First-principles data

compound; system; method; remark; smallest bonded O–La distance [Å]; largest bonded O–La distance [Å]; d(O–Hf_ads) [Å]
pristine hexagonal La2O3(0001); "surface O atom (bonded to 2 La, and to Hf of the adsorbate; 0.9 Å above the adsorbate-free surface's top heavy atom) beside the adsorbed product of the step HfCl4 → HfCl3* + Cl*, coverage 0.83 per nm²"; r2SCAN+rVV10; the product may have lower forms; 2.54; 2.69; 1.91